Calculated properties

AuY4La in P4/mmm by SevenNet-0 (machine-learned potential) -> mean atomic volume 30.5 Å3/atom
ordered Sn0.25Si0.125Ge0.625 in Cm by r²SCAN -> mean atomic volume 25.2 Å3/atom
CdAu2SiSe2STe in Cm by LDA (remark: doubtful: it relaxed to a cell whose proportions differ from the given one's by over 8%) -> mean atomic volume 23.9 Å3/atom
C4Nb5Mo3 in Cm by HSE06 -> mean atomic volume 13.2 Å3/atom
KHI2 in C2/c by rVV10 -> mean atomic volume 37.2 Å3/atom
ScGaAlN3 in I4mm, at 10 GPa by r²SCAN -> mean atomic volume 9.5 Å3/atom
Ru4GeSi3 in R3, at 4 GPa by r²SCAN -> mean atomic volume 13.1 Å3/atom
InCu2BSe4 in I-4 by LDA -> mean atomic volume 19.5 Å3/atom
Ti4InGeN2 in P-6m2 by r²SCAN -> mean atomic volume 13.5 Å3/atom
InAgSTe in I2_12_12_1 by PET-MAD-S 1.6 (machine-learned potential) -> mean atomic volume 28.8 Å3/atom
GaCdSbTe in R3m, +0.75% biaxial strain in the (0001) plane by r²SCAN -> mean atomic volume 32.2 Å3/atom
AgMnInS3 in P1, +2% biaxial strain in the (001) plane by Hartree-Fock -> mean atomic volume 27.8 Å3/atom
Ga3In2P4Sb in Cm by optPBE-vdW -> mean atomic volume 24.9 Å3/atom
AlIn5As2Sb4 in P3m1, +2% biaxial strain in the (0001) plane by PBEsol -> mean atomic volume 32.3 Å3/atom
Cu2LaMgGe2 in P-3m1 by BLYP -> mean atomic volume 19.9 Å3/atom
iron digermanide in I4/mcm, +2.4% biaxial strain in the (110) plane by r²SCAN -> mean atomic volume 15.0 Å3/atom